DFT results

PBE gives TaWSi₄ (space group C2/m) (+3% uniaxial strain along [100]) a maximum first-shell bond length around silicon of 2.750 Å and a mean transverse normal strain of -0.539 %. PBE predicts that Hf₃Ni₂Si₃ (space group Cmcm) has a maximum first-shell bond length around silicon of 2.906 Å. PBEsol predicts that thortveitite-type In₂Si₂O₇ (+2.4% uniaxial strain along [100]) has a maximum first-shell bond length around silicon of 1.644 Å and a mean transverse normal strain of -0.760 %. PBE gives GeSi₂N₄ (space group Pm) (at 20 GPa) a maximum first-shell bond length around silicon of 1.736 Å and a change in cell volume of -7.956 %. PBE predicts that ordered Sn₀.₁₂₅Si₀.₃₇₅Ge₀.₅ (space group Cm) (-0.8% biaxial strain in the (001) plane) has a maximum first-shell bond length around silicon of 2.502 Å and a lattice strain perpendicular to the (001) planes of 0.428 %. PBEsol predicts that ordered Sn₀.₂₅Si₀.₇₅O₂ (space group Cmmm) (+1.2% uniaxial strain along [100]) has a maximum first-shell bond length around silicon of 1.907 Å and a mean transverse normal strain of -0.169 %. PBE gives TiNbSi₄ (space group F222) a maximum first-shell bond length around silicon of 3.266 Å. PBE gives SnSiO4 (space group Cmmm) a maximum first-shell bond length around silicon of 1.883 Å. PBE predicts that open-framework Si (Si24) (-1.5% biaxial strain in the (001) plane) has a maximum first-shell bond length around silicon of 2.392 Å and a lattice strain perpendicular to the (001) planes of 0.864 %. PBE predicts that CrB-type YSi (space group Cmcm) (-1.2% biaxial strain in the (100) plane) has a maximum first-shell bond length around silicon of 2.478 Å and a lattice strain perpendicular to the (100) planes of 0.784 %. PBE predicts that orthorhombic tridymite (SiO₂) (space group C222₁) has a maximum first-shell bond length around silicon of 1.627 Å. PBEsol gives Pt₇PdGeSi₇ (space group Pm) (+2% biaxial strain in the (001) plane) a maximum first-shell bond length around silicon of 2.960 Å and a lattice strain perpendicular to the (001) planes of -1.964 %. r2SCAN gives Ge₂SiC (space group Cm) (+1.5% uniaxial strain along [001]) a maximum first-shell bond length around silicon of 2.446 Å and a mean transverse normal strain of -0.306 %. PBEsol gives ordered Hf₀.₅Ti₀.₅Si (space group Cmmm) (at 10 GPa) a maximum first-shell bond length around silicon of 2.894 Å and a change in cell volume of -6.359 %. r2SCAN gives ordered Si₀.₅Ge₀.₅ (space group Pmna) (-3% biaxial strain in the (001) plane) a maximum first-shell bond length around silicon of 2.372 Å and a lattice strain perpendicular to the (001) planes of 2.140 %. LDA predicts that TaSiC₂ (space group Pm) (-2% biaxial strain in the (001) plane) has a maximum first-shell bond length around silicon of 1.931 Å and a lattice strain perpendicular to the (001) planes of 1.605 %.